formula & symmetry & system & functional & result \\
\hline
TiSn3SSe7 & P3m1 & Fe substituting for Ti, 1 in 4 & r2SCAN+rVV10 & unit-cell edge length a 3.751 Å; lattice parameter c 24.51 Å; average distance from the dopant site to its 6 nearest neighbors 2.572 Å; relative change in mean atomic volume -0.208 % \\
TaNb$_3$AsP$_3$ & Cm & P-site Ge (Ge$_\text{P}$) (site 5 of 6), sublattice concentration 1/12 & DFT (r2SCAN) & D(E) averaged from about 0.4 eV below to about 0.4 eV above E$_F$ 0.310 states/eV per atom \\
YAg5 & F-43m & - & vdW-DF-cx & D(E) averaged from about 0.4 eV below to about 0.4 eV above E$_F$ 0.498 states/eV per atom \\
Cr$_2$TiO$_4$ & C2/c & - & BEEF-vdW & highest spin magnetic moment among all atomic sites 3.399 μ_B \\
pucherite (BiVO$_4$) & - & (010) facet, film 17.8 angstroms in thickness & DFT (PBEsol) & E$_{vac}$ − E$_{VBM}$ 7.36 eV \\
Li3SrTa4O12 & Im-3 & Zn substituting for Li, 1 in 6 & r2SCAN+D3(BJ)-ATM & energy of substitution 3.46 eV \\
MgHf$_2$Ni$_2$ & P4/mbm & - & DFT (r2SCAN) & ΔH$_f$ -0.37 eV/atom \\
TaAu4 & C2/m & Ti substituting for Ta, 1 in 6 & DFT (PBEsol) & energy of substitution -1.56 eV \\